First-principles data

When MgMnC₂O₆ (R-3) ((10-10) biaxial strain, ε∥ = -1.5%, ε⊥ = 0) is calculated with LDA, the net magnetic moment is 0.50 μB/atom. When Sr₂MnO₄ (I4/mmm) (+2.4% isotropic strain within the (100) plane) is calculated with HSE06 (remark: not the ground state), the net magnetic moment is 0.43 μB/atom.